Relaxed structures from a DFT study of an As vacancy near the interface of HfO2 on In-terminated InAs(001)

They can include metastable forms and reference structures, such as a clean host or a free molecule. Learned potentials proposed many of the starting structures, and made any amorphous part.

A periodic cell (As39H2Hf42In48O95, charge +2, net moment 1 μB), relaxed in HSE06:
226
Lattice="12.2171 0 0 0 12.2171 0 -0.5656 0.4822 28.2393" pbc="T T T"
O 0.875 0.749 0.041
In 12.028 2.762 0.233
In 5.9 3.293 0.205
In 8.61 6.888 0.405
In 9.299 11.891 0.448
In 2.867 0.134 0.708
In 2.735 6.547 0.76
As 10.656 7.967 1.604
As 1.203 4.632 1.701
As 7.377 4.904 1.712
As 10.367 1.616 1.841
As 7.357 10.789 1.783
As 4.571 1.692 1.91
As 4.525 8.036 1.851
As 1.317 10.713 2.014
In 2.903 3.255 3.211
In 11.876 6.208 3.165
In 9.028 9.295 3.223
In 11.99 0.127 3.332
In 8.849 3.286 3.251
In 5.88 6.335 3.333
In 5.973 0.121 3.41
In 2.913 9.305 3.474
As 1.355 1.711 4.749
As 10.43 4.731 4.809
As 4.349 4.78 4.826
As 1.27 7.681 4.76
As 7.479 7.827 4.808
As 7.449 1.723 4.881
As 10.434 10.85 4.856
As 4.428 10.864 4.963
In 12.025 9.27 6.239
In 2.845 0.239 6.328
In 5.872 3.244 6.344
In 12.012 3.174 6.26
In 2.791 6.266 6.323
In 8.905 6.259 6.326
In 8.953 0.168 6.395
In 6.012 9.335 6.384
As 4.419 7.737 7.833
As 10.437 7.845 7.835
As 1.285 10.854 7.793
As 4.337 1.743 7.906
As 10.529 1.682 7.87
As 1.325 4.694 7.866
As 7.383 4.773 7.893
As 7.477 10.848 7.983
In 3.204 9.659 9.036
In 11.63 5.938 9.065
In 8.959 3.217 9.313
In 5.87 0.192 9.381
In 11.978 12.304 9.401
In 2.817 3.221 9.475
In 5.902 6.295 9.473
In 9 9.298 9.528
As 7.442 1.724 10.818
As 1.259 1.652 10.887
As 10.377 4.759 10.991
As 4.271 4.858 10.996
As 7.417 7.782 11.025
As 10.697 10.667 11.028
As 4.414 10.832 10.995
In 8.918 12.228 12.165
In 5.996 3.337 12.324
In 11.913 3.136 12.377
In 2.83 12.417 12.383
In 8.889 6.289 12.619
In 6.008 9.363 12.6
In 3.097 6.004 13.101
In 11.79 9.862 13.481
As 4.557 1.666 13.672
As 10.198 1.654 13.73
As 7.787 10.746 13.954
As 1.201 4.473 14.082
As 7.361 4.684 14.144
As 10.58 7.57 14.211
As 4.345 8.019 14.228
As 1.626 11.257 14.392
In 6.071 12.322 15.112
In 3.163 3.12 15.279
In 11.786 0.508 15.406
In 8.526 2.682 15.527
In 5.665 6.11 15.538
In 11.485 5.467 15.562
In 9.466 9.211 15.935
O 11.143 10.698 15.921
O 3.919 4.945 16.012
In 3.258 9.789 16.013
O 10.012 4.107 16.177
O 5.196 10.823 16.237
O 6.715 1.686 16.431
O 2.757 1.702 16.646
O -0.108 2.07 16.791
H 8.048 9.362 16.881
O 9.494 1.638 17.172
O 1.571 9.263 17.313
O 5.623 6.348 17.648
O 10.848 8.365 17.552
O 11.771 5.348 17.706
O 8.425 6.571 17.662
Hf -0.234 10.144 17.741
O 4.136 9.075 17.825
Hf 10.703 3.221 17.87
Hf 1.472 1.713 18.049
Hf 3.858 5.31 18.057
Hf 5.697 10.38 18.201
Hf 5.842 1.83 18.27
O 4.707 3.386 18.269
O 0.763 11.959 18.27
O 2.285 3.929 18.544
Hf 10.225 6.696 18.526
O 10.112 10.883 18.55
O 7.54 11.396 18.54
O 4.92 12.299 18.496
O 2.292 6.549 18.681
Hf 9.083 0.494 18.802
Hf 7.076 6.82 19.025
O 6.913 8.895 19.031
Hf 2.584 8.686 19.101
O 7.572 2.046 19.231
O 0.117 3.093 19.221
O 9.739 4.609 19.165
Hf 0.778 5.167 19.454
O 10.024 2.136 19.645
O 2.615 1.326 19.686
O 0.456 9.617 19.667
Hf 8.647 9.964 19.738
O 2.885 10.621 19.739
O 9.021 7.775 19.87
O 4.359 5.147 20.021
O 11.758 6.872 19.96
O 7.234 5.082 20.084
Hf 3.503 3.244 20.221
O 4.328 7.934 20.188
O 5.322 10.474 20.25
Hf 8.455 3.506 20.333
O 5.074 1.915 20.397
Hf 1.212 11.491 20.435
Hf 4.232 12.151 20.457
O 11.739 12.537 20.576
O 9.032 11.84 20.718
O 2.153 4.905 20.987
Hf 11.537 2.383 21.119
O 1.833 7.866 21.095
O 10.223 9.534 21.23
Hf -0.068 8.42 21.271
O -0.287 4.554 21.39
Hf 3.464 6.524 21.42
O 6.874 7.312 21.466
Hf 5.615 8.922 21.5
O 7.674 9.776 21.7
O 2.635 12.177 21.822
O 1.207 2.531 21.859
O 5.794 12.367 21.907
O 9.725 3.247 21.985
O 6.976 3.298 22.025
O 8.873 5.863 22.05
Hf 8.869 7.961 22.023
Hf 10.567 11.516 22.096
O 0.392 10.449 22.163
O 3.73 2.898 22.253
Hf 6.9 5.316 22.34
O 4.992 5.609 22.51
Hf 5.512 1.971 22.604
O 10.854 7.454 22.649
O 11.166 1.167 22.708
Hf 10.558 5.102 22.811
O 4.231 8.061 22.775
Hf 1.416 4.473 22.884
Hf 2.321 1.464 23.228
O 5.576 10.113 23.229
Hf 7.134 11.421 23.186
O 2.726 5.897 23.304
O 9.019 12.26 23.395
O 0.079 5.636 23.829
Hf 9.827 1.951 23.986
O 8.602 8.068 23.978
O 10.837 10.634 24.049
O 4.085 1.069 24.095
O 6.696 1.074 24.093
O 11.083 3.519 24.125
O 1.897 3.173 24.32
O 6.859 5.355 24.346
O 1.017 0.432 24.355
Hf 4.52 6.159 24.426
Hf 0.719 10.602 24.393
Hf 4.259 9.262 24.558
O 9.829 5.746 24.68
O 0.375 8.597 24.701
O 2.739 10.588 24.714
Hf 10.588 7.836 24.808
O 8.379 3.029 24.895
O 7.75 10.543 24.971
O 5.755 7.829 25.061
O 3.187 7.659 25.259
O 4.131 4.558 25.42
O 10.628 0.949 25.523
Hf 11.583 4.82 25.712
Hf 7.475 8.584 25.725
Hf 9.607 11.207 25.667
Hf 8.256 4.879 25.883
Hf 7.002 1.83 25.962
O 9.695 9.138 26.042
Hf 3.908 12.258 25.998
Hf 1.345 7.38 26.1
O 5.035 10.443 26.054
O 1.371 5.351 26.178
O 11.531 6.827 26.245
Hf 0.336 1.02 26.292
Hf 2.54 3.687 26.291
O 0.22 11.122 26.328
O 2.422 1.449 26.503
O 0.265 3.136 26.569
O 8.091 6.761 26.62
O 8.221 0.495 26.656
O 5.281 1.257 26.685
O 6.906 3.647 26.974
O 10.033 4.345 26.965
H 2.884 6.721 27.417
O 0.997 8.457 27.747
O 6.916 8.903 27.664
O 10.085 11.173 27.679
O 3.511 11.501 27.862
O 3.386 4.074 27.986
In -0.395 10.031 28.174
In 5.18 10.117 28.204

A periodic cell (As39H2Hf42In48O95, net moment 1 μB), relaxed in HSE06:
226
Lattice="12.2171 0 0 0 12.2171 0 -0.5656 0.4822 28.2393" pbc="T T T"
O 0.89 0.746 0.043
In 12.038 2.764 0.245
In 5.906 3.285 0.225
In 8.613 6.89 0.412
In 9.301 11.887 0.455
In 2.867 0.122 0.735
In 2.731 6.548 0.783
As 10.658 7.963 1.627
As 1.204 4.63 1.734
As 7.383 4.901 1.729
As 7.36 10.785 1.798
As 10.378 1.611 1.854
As 4.566 1.688 1.935
As 4.525 8.036 1.875
As 1.317 10.704 2.042
In 11.889 6.219 3.217
In 2.891 3.238 3.266
In 8.855 3.277 3.281
In 9.021 9.278 3.261
In 5.97 0.113 3.44
In 11.998 0.128 3.375
In 5.887 6.331 3.368
In 2.912 9.294 3.523
As 1.366 1.685 4.817
As 10.434 4.718 4.843
As 1.275 7.68 4.822
As 7.45 1.713 4.91
As 4.351 4.771 4.853
As 7.467 7.827 4.856
As 10.437 10.839 4.878
As 4.435 10.861 5.001
In 12.011 3.158 6.318
In 12.053 9.314 6.315
In 2.85 0.189 6.433
In 8.959 0.154 6.432
In 5.868 3.23 6.389
In 8.9 6.244 6.367
In 2.838 6.281 6.393
In 5.973 9.319 6.471
As 10.444 7.836 7.848
As 10.53 1.654 7.923
As 1.333 4.688 7.891
As 7.378 4.758 7.935
As 4.377 7.786 7.914
As 1.366 10.777 7.894
As 4.34 1.745 7.967
As 7.496 10.832 8.022
In 11.703 5.998 9.14
In 8.937 3.186 9.366
In 12.025 12.248 9.408
In 5.862 12.369 9.434
In 5.822 6.262 9.486
In 2.764 9.16 9.54
In 2.841 3.266 9.554
In 9.022 9.272 9.571
As 1.268 1.639 10.916
As 7.433 1.699 10.887
As 4.383 10.77 10.948
As 10.376 4.761 10.994
As 7.388 7.766 11.033
As 4.128 5.01 11.092
As 10.805 10.556 11.055
In 9.052 12.206 12.185
In 5.894 3.396 12.307
In 11.966 3.195 12.401
In 2.835 12.329 12.384
In 8.898 6.31 12.629
In 2.427 6.784 12.624
In 5.933 9.352 12.593
In 0.304 9.033 12.813
As 4.474 1.698 13.655
As 10.24 1.692 13.729
As 7.707 10.824 13.905
As 1.225 4.69 13.981
As 7.325 4.689 14.119
As 10.577 7.646 14.187
As 4.285 7.989 14.186
As 1.537 11.037 14.251
In 5.994 12.389 15.106
In 3.049 3.211 15.19
In 11.834 0.422 15.304
In 8.523 2.717 15.495
In 11.487 5.519 15.511
In 5.568 6.098 15.467
In 9.393 9.505 15.639
In 3.262 9.76 15.949
O 11.066 10.807 16.035
O 10.055 4.12 16.129
O 3.908 4.912 16.056
O 5.18 10.853 16.227
O 6.685 1.712 16.432
O 2.677 1.765 16.567
O -0.164 1.978 16.795
H 8.254 9.311 16.917
O 9.409 1.706 17.19
O 1.583 9.281 17.309
O 5.623 6.338 17.627
O 10.927 8.352 17.598
O 11.777 5.364 17.685
O 8.442 6.543 17.658
Hf -0.267 10.109 17.729
Hf 10.703 3.224 17.831
O 4.139 9.085 17.808
Hf 1.452 1.708 18.019
Hf 3.87 5.304 18.064
Hf 5.694 10.383 18.178
Hf 5.85 1.833 18.274
O 4.701 3.375 18.309
O 0.798 11.955 18.301
O 2.283 3.934 18.55
Hf 10.245 6.727 18.502
O 7.546 11.404 18.525
O 4.921 12.306 18.496
O 10.126 10.903 18.613
O 2.299 6.553 18.686
Hf 9.089 0.5 18.802
Hf 7.082 6.816 18.982
O 6.921 8.894 18.984
Hf 2.584 8.696 19.074
O 0.112 3.095 19.199
O 9.746 4.592 19.15
O 7.562 2.041 19.264
Hf 0.774 5.169 19.432
O 10.033 2.129 19.645
O 2.616 1.32 19.663
O 0.47 9.625 19.671
Hf 8.647 9.967 19.72
O 2.906 10.605 19.761
O 9.022 7.787 19.863
O 4.357 5.141 20.041
O 11.759 6.86 19.976
O 7.24 5.091 20.08
Hf 3.485 3.236 20.221
O 4.336 7.934 20.186
O 5.347 10.474 20.239
Hf 8.467 3.515 20.321
O 5.06 1.909 20.421
Hf 1.218 11.506 20.392
Hf 4.239 12.144 20.455
O 11.733 12.534 20.588
O 9.008 11.851 20.739
O 2.141 4.915 20.983
Hf 11.535 2.385 21.106
O 1.836 7.869 21.099
O 10.221 9.54 21.237
Hf -0.06 8.425 21.26
O -0.291 4.542 21.395
Hf 3.458 6.526 21.408
O 6.877 7.321 21.476
Hf 5.613 8.921 21.497
O 7.672 9.775 21.696
O 1.217 2.531 21.84
O 2.639 12.191 21.813
O 5.798 12.362 21.909
O 9.721 3.249 21.986
O 6.968 3.305 22.026
O 8.877 5.867 22.048
Hf 8.872 7.967 22.011
Hf 10.569 11.518 22.086
O 0.391 10.455 22.168
O 3.726 2.914 22.266
Hf 6.899 5.323 22.326
O 4.995 5.629 22.512
Hf 5.508 1.976 22.595
O 11.166 1.177 22.708
O 10.857 7.46 22.652
Hf 10.558 5.104 22.809
O 4.222 8.072 22.777
Hf 1.416 4.473 22.875
Hf 2.322 1.464 23.219
O 5.582 10.116 23.233
Hf 7.144 11.419 23.165
O 2.724 5.899 23.301
O 9.028 12.257 23.416
O 0.081 5.634 23.828
Hf 9.829 1.951 23.985
O 8.604 8.072 23.975
O 4.083 1.067 24.094
O 6.7 1.077 24.086
O 11.077 3.523 24.132
O 10.839 10.631 24.054
O 1.884 3.173 24.317
O 6.869 5.355 24.34
O 1.018 0.433 24.352
Hf 4.513 6.165 24.42
Hf 0.718 10.604 24.377
Hf 4.26 9.265 24.557
O 9.83 5.751 24.682
O 0.381 8.601 24.709
O 2.741 10.591 24.711
Hf 10.59 7.841 24.801
O 8.383 3.029 24.9
O 7.749 10.544 24.968
O 5.755 7.83 25.06
O 3.185 7.663 25.265
O 4.127 4.559 25.408
O 10.633 0.952 25.527
Hf 11.582 4.822 25.713
Hf 7.478 8.586 25.722
Hf 9.605 11.209 25.66
Hf 8.253 4.881 25.879
Hf 7.003 1.827 25.956
O 9.692 9.139 26.041
Hf 3.904 12.259 25.997
Hf 1.344 7.385 26.112
O 5.03 10.44 26.064
O 1.371 5.354 26.184
O 11.531 6.83 26.243
Hf 0.343 1.017 26.293
Hf 2.541 3.686 26.285
O 0.227 11.125 26.328
O 2.425 1.455 26.491
O 0.264 3.138 26.577
O 8.087 6.761 26.625
O 8.221 0.497 26.661
O 5.283 1.25 26.682
O 6.902 3.644 26.972
O 10.034 4.35 26.966
H 2.876 6.723 27.436
O 6.918 8.903 27.664
O 10.087 11.174 27.677
O 0.993 8.459 27.76
O 3.505 11.505 27.865
O 3.399 4.064 27.975
In -0.392 10.042 28.187
In 5.18 10.118 28.216

A periodic cell (As39H2Hf42In48O95, net moment 1 μB), relaxed in HSE06:
226
Lattice="12.2171 0 0 0 12.2171 0 -0.5656 0.4822 28.2393" pbc="T T T"
O 0.89 0.741 0.044
In 12.04 2.76 0.248
In 5.905 3.287 0.225
In 8.611 6.889 0.414
In 9.304 11.886 0.456
In 2.867 0.119 0.735
In 2.733 6.546 0.784
As 10.656 7.961 1.629
As 1.205 4.629 1.734
As 7.382 4.901 1.732
As 7.362 10.784 1.798
As 10.38 1.608 1.858
As 4.567 1.687 1.933
As 4.528 8.034 1.878
As 1.318 10.701 2.042
In 11.883 6.212 3.22
In 2.897 3.241 3.264
In 8.862 3.283 3.284
In 9.023 9.281 3.263
In 5.977 0.118 3.437
In 12.001 0.124 3.378
In 5.894 6.336 3.375
In 2.906 9.286 3.521
As 1.35 1.709 4.811
As 1.27 7.674 4.82
As 7.456 1.716 4.91
As 10.436 4.715 4.853
As 4.355 4.775 4.855
As 7.505 7.802 4.867
As 10.441 10.838 4.884
As 4.437 10.855 4.991
In 11.976 9.233 6.324
In 2.86 0.228 6.382
In 8.963 0.157 6.434
In 5.877 3.237 6.388
In 12.018 3.19 6.358
In 2.764 6.207 6.392
In 8.956 6.248 6.426
In 6.015 9.317 6.428
As 4.415 7.716 7.85
As 1.291 10.835 7.821
As 10.527 1.655 7.93
As 1.265 4.725 7.949
As 7.373 4.766 7.942
As 10.522 7.743 7.942
As 4.349 1.738 7.957
As 7.496 10.828 8.017
In 3.153 9.577 9.118
In 5.909 0.195 9.428
In 8.977 3.237 9.374
In 2.834 3.29 9.493
In 5.847 6.257 9.536
In 9.055 9.253 9.519
In 12.01 12.283 9.46
In -0.087 6.362 9.584
As 1.264 1.687 10.915
As 7.458 1.723 10.886
As 10.415 4.815 10.946
As 7.423 7.768 11.034
As 4.422 10.827 11.002
As 4.117 4.994 11.086
As 10.793 10.549 11.055
In 9.035 12.194 12.186
In 5.888 3.391 12.309
In 11.898 3.215 12.389
In 2.776 12.363 12.398
In 8.918 6.251 12.611
In 2.355 6.723 12.59
In 5.945 9.283 12.617
In 0.279 9.027 12.813
As 4.469 1.688 13.651
As 10.226 1.672 13.735
As 7.693 10.806 13.904
As 1.202 4.66 13.983
As 7.315 4.683 14.124
As 10.564 7.635 14.18
As 4.236 7.956 14.165
As 1.522 11.029 14.257
In 5.988 12.378 15.107
In 3.049 3.206 15.188
In 11.83 0.419 15.308
In 8.517 2.714 15.495
In 11.482 5.521 15.514
In 5.556 6.099 15.464
In 9.397 9.49 15.645
In 3.261 9.746 15.945
O 11.062 10.801 16.037
O 10.051 4.118 16.129
O 3.901 4.906 16.057
O 5.175 10.841 16.227
O 6.677 1.702 16.431
O 2.67 1.764 16.565
O -0.17 1.975 16.798
H 8.246 9.307 16.912
O 9.401 1.705 17.192
O 1.579 9.276 17.308
O 5.617 6.333 17.627
O 10.92 8.35 17.596
O 11.772 5.362 17.687
O 8.438 6.539 17.659
Hf -0.269 10.107 17.73
Hf 10.697 3.222 17.831
O 4.135 9.077 17.808
Hf 1.448 1.707 18.019
Hf 3.867 5.297 18.065
Hf 5.69 10.377 18.18
Hf 5.846 1.827 18.275
O 4.696 3.368 18.309
O 0.793 11.951 18.299
Hf 10.24 6.724 18.503
O 7.541 11.399 18.527
O 4.917 12.3 18.495
O 2.278 3.928 18.552
O 10.122 10.9 18.614
O 2.295 6.547 18.687
Hf 9.084 0.497 18.804
Hf 7.077 6.811 18.982
O 6.918 8.889 18.983
Hf 2.58 8.69 19.075
O 0.106 3.092 19.2
O 9.741 4.589 19.152
O 7.557 2.037 19.266
Hf 0.769 5.165 19.433
O 10.028 2.125 19.647
O 2.61 1.311 19.663
O 0.466 9.621 19.672
Hf 8.643 9.963 19.721
O 2.902 10.6 19.761
O 9.019 7.785 19.865
O 4.353 5.133 20.042
O 11.756 6.858 19.976
O 7.235 5.088 20.081
Hf 3.479 3.231 20.223
O 4.334 7.928 20.186
O 5.343 10.468 20.24
Hf 8.463 3.511 20.322
O 5.053 1.903 20.422
Hf 1.216 11.504 20.391
Hf 4.236 12.138 20.455
O 11.73 12.531 20.588
O 9.004 11.847 20.741
O 2.136 4.912 20.984
Hf 11.532 2.382 21.107
O 1.834 7.866 21.099
O 10.218 9.537 21.238
Hf -0.063 8.422 21.261
O -0.294 4.538 21.396
Hf 3.455 6.521 21.409
O 6.874 7.317 21.477
Hf 5.609 8.916 21.498
O 7.669 9.771 21.696
O 1.215 2.528 21.839
O 2.637 12.187 21.814
O 5.797 12.357 21.908
O 9.718 3.245 21.988
O 6.964 3.301 22.027
O 8.874 5.863 22.049
Hf 8.87 7.963 22.012
Hf 10.567 11.514 22.086
O 0.389 10.452 22.168
O 3.724 2.912 22.267
Hf 6.897 5.319 22.327
O 4.992 5.626 22.513
Hf 5.506 1.971 22.595
O 11.165 1.174 22.708
O 10.854 7.456 22.653
Hf 10.556 5.101 22.811
O 4.219 8.069 22.778
Hf 1.413 4.47 22.877
Hf 2.319 1.461 23.22
O 5.579 10.112 23.233
Hf 7.143 11.415 23.164
O 2.722 5.895 23.302
O 9.027 12.253 23.42
O 0.078 5.632 23.83
Hf 9.828 1.948 23.986
O 8.602 8.068 23.976
O 4.081 1.063 24.094
O 6.698 1.074 24.085
O 11.076 3.52 24.133
O 10.838 10.627 24.054
O 1.882 3.17 24.318
O 6.865 5.352 24.342
O 1.016 0.43 24.353
Hf 4.511 6.162 24.421
Hf 0.717 10.601 24.377
Hf 4.259 9.262 24.558
O 9.828 5.748 24.683
O 0.379 8.597 24.71
O 2.739 10.589 24.711
Hf 10.588 7.838 24.802
O 8.381 3.026 24.9
O 7.746 10.54 24.968
O 5.753 7.827 25.061
O 3.183 7.66 25.266
O 4.125 4.557 25.41
O 10.632 0.949 25.528
Hf 11.58 4.819 25.715
Hf 7.476 8.583 25.723
Hf 9.602 11.206 25.659
Hf 8.251 4.879 25.881
Hf 7.001 1.824 25.955
O 9.69 9.136 26.041
Hf 3.903 12.256 25.997
Hf 1.342 7.381 26.113
O 5.028 10.437 26.064
O 1.369 5.351 26.185
O 11.529 6.828 26.245
Hf 0.341 1.013 26.294
Hf 2.538 3.683 26.286
O 0.228 11.121 26.329
O 2.424 1.452 26.492
O 0.264 3.135 26.578
O 8.085 6.758 26.626
O 8.219 0.494 26.661
O 5.282 1.247 26.681
O 6.9 3.641 26.973
O 10.032 4.347 26.967
H 2.877 6.721 27.436
O 6.916 8.902 27.664
O 10.087 11.172 27.676
O 0.993 8.455 27.762
O 3.505 11.502 27.866
O 3.397 4.06 27.977
In -0.392 10.039 28.187
In 5.179 10.116 28.217

A periodic cell (As39H2Hf42In48O95, charge -3), relaxed in HSE06:
226
Lattice="12.2171 0 0 0 12.2171 0 -0.5656 0.4822 28.2393" pbc="T T T"
O 1.043 0.713 0.064
In 5.904 3.266 0.256
In 0.123 2.662 0.43
In 8.626 6.885 0.406
In 9.335 11.916 0.451
In 2.797 6.559 0.768
In 2.917 0.016 0.88
As 10.671 7.953 1.628
As 7.406 4.893 1.723
As 10.444 1.618 1.846
As 1.302 4.663 1.8
As 7.391 10.806 1.784
As 4.569 8.039 1.895
As 4.598 1.665 1.975
As 1.3 10.628 2.096
In 2.957 3.237 3.348
In 8.912 3.295 3.297
In 11.933 6.248 3.273
In 9.023 9.277 3.284
In 12.006 0.105 3.436
In 5.962 6.336 3.413
In 6.02 0.102 3.487
In 2.926 9.24 3.587
As 1.38 1.694 4.819
As 7.506 1.719 4.913
As 10.47 4.735 4.857
As 4.418 4.787 4.882
As 1.303 7.658 4.905
As 7.53 7.818 4.918
As 10.44 10.815 4.902
As 4.466 10.837 5.005
In 2.866 0.182 6.426
In 5.926 3.232 6.426
In 12.063 3.202 6.37
In 12 9.276 6.419
In 8.981 0.147 6.474
In 2.882 6.224 6.494
In 9.037 6.29 6.49
In 5.951 9.268 6.536
As 4.396 1.699 7.947
As 10.53 1.698 7.921
As 1.302 4.721 7.943
As 7.41 4.793 7.942
As 1.37 10.807 7.858
As 10.66 7.681 8.043
As 4.286 7.859 8.012
As 7.514 10.801 8.024
In 9.022 3.295 9.417
In -0.179 12.275 9.374
In 2.857 3.252 9.465
In 5.814 6.3 9.473
In 9.093 9.216 9.515
In 5.861 12.308 9.479
In 2.356 9.028 9.704
In 0.341 6.508 9.775
As 7.46 1.716 10.822
As 1.276 1.657 10.903
As 10.525 4.9 10.88
As 4.292 10.69 10.863
As 7.413 7.762 11.03
As 10.793 10.599 11.02
As 4.163 4.947 11.051
In 9.017 12.205 12.134
In 11.875 3.2 12.338
In 5.943 3.386 12.273
In 2.864 12.326 12.334
In 2.128 6.552 12.416
In 5.84 9.304 12.536
In 8.979 6.262 12.569
In 0.529 9.13 12.646
As 4.5 1.697 13.624
As 10.207 1.662 13.72
As 7.659 10.789 13.828
As 1.15 4.557 14.035
As 7.331 4.709 14.106
As 10.65 7.687 14.099
As 4.126 7.911 14.071
As 1.581 11.113 14.279
In 6.002 12.37 15.064
In 3.041 3.156 15.171
In 11.852 0.434 15.268
In 5.502 6.114 15.381
In 8.508 2.728 15.459
In 11.43 5.549 15.47
In 9.379 9.512 15.508
In 3.277 9.724 15.884
O 11.053 10.823 16.031
O 10.024 4.131 16.145
O 3.898 4.871 16.051
O 5.214 10.835 16.22
O 6.671 1.685 16.433
O 2.719 1.75 16.612
O -0.168 1.995 16.804
H 8.343 9.345 16.889
O 9.393 1.712 17.192
O 1.566 9.281 17.306
O 5.6 6.341 17.61
O 10.939 8.352 17.639
O 11.759 5.368 17.691
O 8.436 6.541 17.651
Hf -0.287 10.113 17.699
Hf 10.69 3.227 17.814
O 4.119 9.094 17.797
Hf 1.447 1.713 18.014
Hf 3.867 5.295 18.032
Hf 5.834 1.821 18.25
Hf 5.682 10.381 18.156
O 4.7 3.374 18.319
O 0.787 11.963 18.315
O 2.27 3.926 18.544
Hf 10.238 6.726 18.496
O 7.531 11.406 18.534
O 4.901 12.298 18.494
O 10.118 10.919 18.623
O 2.291 6.55 18.68
Hf 9.072 0.508 18.79
Hf 7.06 6.814 18.948
Hf 2.561 8.704 19.044
O 6.913 8.891 18.96
O 0.093 3.107 19.213
O 9.73 4.589 19.158
O 7.538 2.04 19.259
Hf 0.761 5.169 19.412
O 10.013 2.125 19.65
O 2.593 1.319 19.674
O 0.451 9.637 19.669
Hf 8.64 9.969 19.703
O 2.891 10.6 19.768
O 9.011 7.793 19.862
O 4.336 5.141 20.026
O 11.747 6.854 19.982
O 7.221 5.095 20.064
Hf 3.475 3.242 20.211
O 4.323 7.935 20.18
O 5.333 10.469 20.235
Hf 8.45 3.515 20.312
O 5.037 1.9 20.424
Hf 1.203 11.515 20.377
Hf 4.224 12.136 20.45
O 11.719 12.539 20.606
O 8.99 11.853 20.749
O 2.12 4.907 20.976
Hf 11.512 2.401 21.105
O 1.817 7.874 21.093
Hf -0.077 8.431 21.243
O 10.204 9.548 21.239
O -0.309 4.548 21.414
Hf 3.432 6.526 21.383
O 6.859 7.325 21.472
Hf 5.594 8.919 21.488
O 7.653 9.775 21.685
O 2.625 12.195 21.815
O 1.188 2.53 21.855
O 5.792 12.354 21.897
O 6.943 3.308 22.014
O 9.7 3.263 21.985
O 8.855 5.871 22.044
Hf 8.855 7.969 22
Hf 10.556 11.525 22.083
O 0.377 10.454 22.172
O 3.707 2.917 22.262
Hf 6.872 5.328 22.3
O 4.963 5.622 22.475
Hf 5.489 1.97 22.581
O 10.841 7.465 22.646
O 11.126 1.194 22.707
Hf 10.533 5.108 22.82
O 4.213 8.065 22.776
Hf 1.388 4.486 22.874
Hf 7.136 11.415 23.149
Hf 2.306 1.47 23.221
O 5.567 10.115 23.23
O 2.702 5.908 23.285
O 9.018 12.248 23.437
O 0.055 5.63 23.854
Hf 9.814 1.95 24.009
O 8.585 8.093 23.964
O 4.08 1.064 24.072
O 6.687 1.071 24.071
O 10.832 10.632 24.059
O 11.037 3.531 24.158
O 0.982 0.43 24.334
O 1.851 3.184 24.313
O 6.791 5.386 24.309
Hf 4.518 6.171 24.388
Hf 0.707 10.597 24.369
Hf 4.245 9.266 24.557
O 9.794 5.781 24.66
O 0.366 8.595 24.71
O 2.732 10.604 24.699
Hf 10.569 7.84 24.793
O 8.335 3.041 24.862
O 7.727 10.554 24.967
O 5.733 7.839 25.064
O 3.162 7.664 25.249
O 4.093 4.578 25.385
O 10.642 0.948 25.532
Hf 7.458 8.597 25.72
Hf 9.59 11.212 25.652
Hf 11.51 4.813 25.757
Hf 6.987 1.827 25.941
Hf 8.215 4.889 25.877
O 9.672 9.144 26.034
Hf 3.888 12.26 25.991
Hf 1.326 7.361 26.104
O 5.013 10.43 26.066
O 1.326 5.334 26.223
O 11.502 6.835 26.246
Hf 0.366 1 26.293
Hf 2.531 3.691 26.269
O 0.252 11.122 26.334
O 2.423 1.476 26.384
O 8.225 0.514 26.648
O 0.206 3.117 26.623
O 8.05 6.775 26.606
O 5.277 1.233 26.67
O 9.914 4.411 26.904
O 6.86 3.639 26.95
H 2.896 6.71 27.407
O 1.01 8.443 27.746
O 6.927 8.915 27.663
O 10.107 11.191 27.66
O 3.497 11.513 27.858
O 3.405 4.025 27.957
In -0.393 10.02 28.2
In 5.193 10.126 28.229
